First-principles data

intermetallic Ta₂Zr₅ [I4/mmm] by HSE06 => calculated band gap E_g 0.0 eV
ordered MgInI₀.₅Br₁.₅Cl [Fmmm] by PBEsol => calculated band gap E_g 2.3 eV
zirconium titanium gold nitride Zr₂TiAuN [P4/mmm], at the lattice parameters of Zr₂VAuN by r2SCAN => calculated band gap E_g 0.0 eV
Mg3Y2La [P4/mmm] by optB88-vdW => calculated band gap E_g 0.0 eV